Compound & Case & Functional & Remark & Result \\
\hline
a-HfSiO4 & reaction Si-O + HBr → Si-Br + H-O of one molecule with one Si-O bond, for one 1.61 Å Si–O bond chosen for a low-energy transition state, attacked Si bonded to 4 O, leaving O bonded to 1 Si and 1 Hf with a bond angle of 109° & r²SCAN+rVV10 & a learned potential made the glass; the attacked bond doesn't fully break; a higher saddle may lie on the way & calculated gamma-point energy gap of the simulation cell at the TS geometry 4.47 eV \\
a-Ta3N5 & reaction Ta-N + H2 → Ta-H + H-N of one molecule with one Ta-N bond, a single typical 2.18 Å bond between the attacked Ta (bound to 6 N) and the leaving N (bound to 3 Ta, angles to the bond 92° and 95°) & r²SCAN+rVV10 & a learned potential made the glass & calculated zone-center band gap of the bare supercell before adding the molecule 1.68 eV; calculated HOMO–LUMO gap of the reactant-complex cell at Γ 1.69 eV \\
hydrogenated amorphous silicon, with 10% H (modelled as H12Si108) & reaction Si-Si + CH3OH → Si-OCH3 + H-Si of one molecule with one Si-Si bond, at one 2.36 Å bond picked as typical, with the attacked Si bonded to 4 Si, and the leaving Si to 4 Si at angles of 88°, 102° and 111° to the bond & PBE0-D3(BJ) on r²SCAN+rVV10 geometries & a learned potential made the glass; the highest of 3 saddles & calculated gamma-point energy gap of the simulation cell at the TS geometry 2.10 eV \\
a-SrTiO3 & reaction Sr-O + NH3 → Sr-NH2 + H-O of one molecule with one Sr-O bond, at one 2.5 Å bond picked as typical, with the attacked Sr bonded to 8 O, and the leaving O to 1 Ti and 4 Sr at angles of 87°, 95°, 104° and 105° to the bond & PBE0-D3(BJ) on r²SCAN+rVV10 geometries & a learned potential made the glass & calculated zone-center band gap of the bare supercell before adding the molecule 5.65 eV; calculated HOMO–LUMO gap of the reactant-complex cell at Γ 5.60 eV \\
a-In2O3 & reaction In-O + H2 → In-H + H-O of one molecule with one In-O bond, single representative site, r(In–O) = 2.24 Å, 6 O on the attacked In, 4 In on the leaving O, angles to the bond 97°/99°/111° & PBE0-D3(BJ) on r²SCAN+rVV10 geometries & a learned potential made the glass & calculated zone-center band gap of the bare supercell before adding the molecule 2.84 eV; calculated HOMO–LUMO gap of the reactant-complex cell at Γ 2.89 eV \\
hydrogenated a-SiCN containing 21 atom % H (Si46N32C26H28 supercell) & reaction Si-N + HCl → Si-Cl + H-N of one molecule with one Si-N bond, one site picked for a low product, d(Si–N) = 1.79 Å, CN(attacked Si) = 1 H + 3 N, CN(leaving N) = 3 Si, ∠Si–N–Si = 89° and 120° to this bond & r²SCAN+rVV10 & the glass is a bond-switching model; this glass's gap and easiest reactions may be those of defects; the highest of 2 saddles & calculated gamma-point energy gap of the simulation cell at the TS geometry 1.74 eV \\
a-Al3O3N & reaction Al-N + NH3 → Al-NH2 + H-N of one molecule with one Al-N bond, single typical site, bond length 1.91 Å, target Al coordination: 1 O and 3 N, leaving N coordination: 4 Al, angles to the bond at N: 87°, 113°, 114° & r²SCAN+rVV10 & a learned potential made the glass & calculated zone-center band gap of the bare supercell before adding the molecule 3.76 eV; calculated HOMO–LUMO gap of the reactant-complex cell at Γ 3.66 eV \\
a-HfAl2O5 & reaction Hf-O + NH3 → Hf-NH2 + H-O of one molecule with one Hf-O bond, at one Hf–O–Hf linkage of 139°, 1.96 Å breaking bond selected for a low-energy final state, target Hf bonded to 6 O, leaving O to 2 Hf & PBE0-D3(BJ) on r²SCAN+rVV10 geometries & a learned potential made the glass; leaves out any barrier to the bond's final parting & calculated gamma-point energy gap of the simulation cell at the TS geometry 6.14 eV \\
a-GeSe & reaction Ge-Ge + H2O → Ge-OH + H-Ge of one molecule with one Ge-Ge bond, at a 2.56 Å bond chosen as representative, where the Ge under attack is bound to 1 Se and 2 Ge and the departing Ge to 1 Se and 3 Ge, the latter's back bonds at 98°, 128° and 132° to the bond & PBE0-D3(BJ) on r²SCAN+rVV10 geometries & a learned potential made the glass; the attacked bond doesn't fully break & calculated gamma-point energy gap of the simulation cell at the TS geometry 1.77 eV; calculated Eg (supercell, Γ, product state) 1.80 eV \\
a-SnO2 & reaction Sn-O + H2 → Sn-H + H-O of one molecule with one Sn-O bond, for one 2.05 Å Sn–O bond chosen for its low-energy transition state, attacked Sn coordinated by 5 O, leaving O by 3 Sn, Sn–O–Sn angles 102° and 131° to that bond & PBE0-D3(BJ) on r²SCAN+rVV10 geometries & a learned potential made the glass & calculated zone-center band gap of the bare supercell before adding the molecule 3.08 eV; calculated HOMO–LUMO gap of the reactant-complex cell at Γ 3.27 eV \\
a-La2Si2O7 & reaction Si-O + HBr → Si-Br + H-O of one molecule with one Si-O bond, attack on the Si of an SiO4 unit at one 1.66 Å bond chosen for a low saddle point, leaving O shared by 2 Si with a bridging angle of 123° & PBE0-D3(BJ) on r²SCAN+rVV10 geometries & a learned potential made the glass; the molecule is no longer intact at the start & calculated HOMO–LUMO gap of the reactant-complex cell at Γ 6.63 eV \\
fluorosilicate glass (SiOF) with 7% F (modelled as Si36F8O68) & reaction Si-O + HBr → Si-Br + H-O of one molecule with one Si-O bond, at one 1.62 Å bond picked as typical, with the attacked Si bonded to 4 O, and the leaving O to 2 Si at an angle of 142° to the bond & PBE0-D3(BJ) on r²SCAN+rVV10 geometries & the glass is a bond-switching model & calculated zone-center band gap of the bare supercell before adding the molecule 8.47 eV; calculated HOMO–LUMO gap of the reactant-complex cell at Γ 7.13 eV; calculated Eg (supercell, Γ, product state) 7.42 eV \\